When tetragonal Zr4RuRh (space group P4/mmm) is calculated with PET-OMAD-S (machine-learned potential), the shear modulus (Hill average) is 57.43 GPa, the Young's modulus (Hill average) is 150.4 GPa, the elastic constant C11 is 225.6 GPa, the elastic constant C12 is 103.2 GPa, the elastic constant C13 is 88.01 GPa and the elastic constant C33 is 185.1 GPa. When a (0001) surface slab of NbRu3 (about 9 Å thick, with Co for the outermost Ru) is calculated with HSE06, the spin polarisation near the Fermi level is 6.67 % and the largest spin moment on one atom is 1.955 μB.